When Hf at the fcc Cu Σ5 (310)[001] symmetric tilt GB (substituting for Cu 1.6 Å from the boundary plane, one solute atom per 0.81 nm²) is calculated with DFT-r2SCAN (remark: this method missed its lab check), the segregation energy ΔE_seg from a bulk Cu substitutional site (negative if bound) is -0.66 eV.